| formula | system | theory | remark | correlation energy U including structural relaxation [eV] |
|---|---|---|---|---|
| O₂ interstitial in melt-quenched amorphous InGaZnO₄ (quench rate: 3 K/ps) | at a site beside a void where it rests at charge 0 as a triplet O2 molecule, with O bonded to no metal, and O bonded to no metal | HSE06 (relaxed in HSE06) | a learned potential made the glass; not checked against measurements, and a related check on crystals missed; one site in one model | 0.33 |